First-principles data

| Crystal | Symmetry | Method | Modulus of elasticity in shear [GPa] | Young's modulus [GPa] |
|---|---|---|---|---|
| Al4GeS4 | Pa-3, cubic | r²SCAN | 33 | 79 |
| K2Pb(SeO4)2 | R-3m, rhombohedral | r2SCAN+rVV10 | 25 | 64 |
| Cu4FeGe2S7 | C2, monoclinic | r²SCAN | 36 | 94 |
| Y6C2N | C2/m, monoclinic | r2SCAN+D4 | 36 | 91 |